Computed values

According to DD-PBE0 on HSE06 geometries, a vanadium-on-tin substitution in rutile SnO2 (space group P42/mnm, no. 136) (charge 0, spin 1/2, about D2h symmetry, nucleus: Sn with 6 O at 2.06 to 2.08 Å, 3.7 Å from the atom with the most spin, mean of 4 alike) (remark: the isotropic part lacks core polarization) has an isotropic ¹¹⁹Sn hyperfine coupling constant A_iso of -81.0 MHz and an anisotropic ¹¹⁹Sn hyperfine coupling constant b (A∥ = a + 2b) of -3.00 MHz.